{"compound": "subsurface interstitial F under the Al/Ni-terminated NiAl(110) surface", "system": "1.4 F atoms/nm², most stable site up to 2.15 Å deep", "method": "RPBE on rescaled rev-vdW-DF2 geometries", "remark": "the same calculation in rev-vdW-DF2 missed its lab check on pure metals", "fluorine incorporation energy for μ_F = E(HF) − ½ E(H2) (gas-phase references, negative if exothermic) [eV]": 2.63}
{"compound": "decomposition of SiFI* into SiF* and I* over Si/Ti-terminated TiSi2(131) in the C54 phase (lattice constants ordered a < b < c)", "method": "RPBE//rev-vdW-DF2", "remark": "not checked against measurements", "ΔE_rxn (species adsorbed separately) [eV]": -0.34}
{"compound": "amorphous Al2O3 with 7.2 OH per 100 Å² of surface", "system": "MoO2Cl2 adsorbed on a full inhibitor layer of iodoethane (bound by EtI + H* → C2H5* + HI; 4.5 per nm²), slab cell with a surface area of 1.11 nm²", "method": "transition-state theory on HSE06-D3(BJ)//r2SCAN+rVV10", "remark": "not checked against measurements; one patch of a glass that a learned potential made; the slab has a lower form; with estimated vibrations", "Arrhenius activation energy for molecular desorption (400 °C) [eV]": 1.04, "log10(k_des/s⁻¹) for molecular desorption at 250 °C": 8.0, "log10(k_des/s⁻¹) for molecular desorption at 400 °C": 10.3, "log10(k_des/s⁻¹) for molecular desorption at 550 °C": 11.7}
{"compound": "a-SiO2 functionalized with OH at 4.1 groups/nm²", "system": "C atom (in a molecule with no bond to the surface; bonded to 3 H and O; one of 3 alike) of intact adsorbed SiPh(OMe)3, coverage = 0.69/nm2", "method": "r2SCAN+rVV10", "remark": "one small patch, and a learned potential made the glass; the surface is metastable, as it has a lower form", "length of the C–H bond [Å]": 1.09, "length of the C–O bond [Å]": 1.44, "height along the surface normal, measured from the adsorbate-free slab's topmost heavy atom [Å]": 2.1}
{"compound": "amorphous InGaZnO4 quenched at 270 K/ps", "system": "O atom (bonded to 1 In and 2 Ga at 1.81 to 2.15 Å), defect-free quenched configuration #6", "method": "r2SCAN with semicore states", "remark": "such values missed their lab check; a learned potential made the glass", "C_Q(¹⁷O) [MHz]": -4.42}
{"compound": "atomic Si adsorbed on Si-terminated CoSi2(111)", "method": "rev-vdW-DF2", "net charge of the adsorbed species by Bader analysis [e]": 0.23, "Δφ on adsorption at 1.12 nm² per adsorbate [eV]": -0.12, "top harmonic vibrational frequency of the adsorbed species [cm⁻¹]": 194}
{"compound": "freestanding (111)-oriented HfO2 thin film 3 cation layers thick, cut from the ferroelectric orthorhombic Pca2_1 phase", "system": "c is the polar axis, 4 O per 45 Å² exchanged for F on each surface (2 F per O), faces assigned from the as-cleaved polarization", "method": "r2SCAN+rVV10", "remark": "not checked against measurements; the film left that phase as it relaxed, and what it became depends on the search", "mean bond length of F bound to 1 cation (at the polarization's negative face) [Å]": 1.89, "mean Bader charge of F bound to 1 cation (at the polarization's negative face) [e]": -0.68, "average M–F_2c bond length on the negative polar face [Å]": 2.10, "avg. F Bader charge (bound to 2 cations, negative polar face) [e]": -0.74, "average M–F_3c bond length on the negative polar face [Å]": 2.27, "avg. F Bader charge (bound to 3 cations, negative polar face) [e]": -0.79}
{"compound": "amorphous TiO2 with 4.1 OH per nm²", "system": "reaction O-H* + MoOCl4 → O-MoOCl3* + HCl, 1.46 nm² cell", "method": "optB88-vdW//r2SCAN+rVV10", "remark": "not checked against measurements; one patch of a glass that a learned potential made", "reaction energy before product desorption, relative to the separated reactants [eV]": -1.23, "overall reaction energy, separated reactants to separated products [eV]": -0.79, "ΔE_des (gaseous product) [eV]": 0.43}
{"compound": "*CH2CHCHCH2O + *O → *CH2CHCHCHO + *OH on Ir(211)", "method": "harmonic transition-state theory on RPBE//rev-vdW-DF2", "log10 of the forward rate constant in s⁻¹ at 200 °C, per site at unit coverages": -12.0, "log10 of the forward rate constant in s⁻¹ at 300 °C, per site at unit coverages": -7.7, "log10 of the forward rate constant in s⁻¹ at 400 °C, per site at unit coverages": -4.6, "log10 of the reverse reaction rate per site in s⁻¹ at unit coverages and 300 °C": -11.1}
{"compound": "Rh2Si", "space_group": "Pnma", "system": "structure optimized with r2SCAN, axes chosen so that c > a > b", "method": "LAK", "Sharvin conductance per unit area through the (111) plane [×10¹⁵ S/m²]": 0.510}
{"compound": "the gas-phase reaction Ir(iPr-amd)(chd) → Ir(chd) + iPr-amd", "system": "chd: 1,3-cyclohexadiene, iPr-amd: N,N'-diisopropylacetamidinato", "method": "a collision-limit estimate on ωB97M(2)//PBE0-D3(BJ)", "remark": "not checked against measurements", "upper limit of log10 k∞ (k∞ in s⁻¹) at 200 °C": -36.0, "upper limit of log10 k∞ (k∞ in s⁻¹) at 300 °C": -26.0, "upper limit of log10 k∞ (k∞ in s⁻¹) at 400 °C": -18.9}
{"compound": "an isolated pair of neutral W and Pb atoms", "system": "lowest electronic state found, classical scattering by the repulsive part of the potential, by centre-of-mass energy", "method": "scalar-relativistic ωB97M-V", "remark": "not checked against measurements", "σMT(E = 100 eV) [Å²]": 6.01, "σMT(E = 300 eV) [Å²]": 3.92, "σMT(E = 1000 eV) [Å²]": 2.30, "σMT(E = 3000 eV) [Å²]": 1.34}